Calculated properties

We ran HSE06 on monoclinic bismuth manganese trioxide in #15 and found that its volume is 12.3 Å³ per atom.
We ran PBE on cubic Co3Hf in #221 and found that its volume is 13.0 Å³ per atom.